{"compound": "ZrSi2 (zirconium disilicide)", "space_group": "Cmcm, No. 63", "system": "Cr-for-Zr substitution (Cr(Zr))", "method": "PBEsol on r2SCAN geometries", "magnetic moment on the Cr atom [μB]": 1.93}
{"compound": "TiB2 (titanium diboride)", "space_group": "P6/mmm, No. 191", "system": "vacancy-assisted Cr migration, on Ti's site, paired with a vacancy of Ti", "method": "RPBE on r2SCAN geometries", "m_Cr, lowest-energy state [μB]": 0.25}